Calculated properties

According to hybrid DFT (HSE06), an O vacancy near the interface of amorphous Al2O3 on bixbyite In2O3(001) (4.7 Å into the bixbyite In2O3 from interface 1, at a site bonded to 4 In) (remark: one site in one model; this method missed its lab check) has a +2/+1 ionization level above the VBM of bixbyite In₂O₃ of 2.60 eV, a transition level below conduction band of bixbyite In2O3 (+2/+1) of 0.01 eV, a (+2/+1) charge transition level above the a-Al₂O₃ VBM of 2.72 eV and an EC − Et (+2/+1, a-Al₂O₃) of 2.72 eV.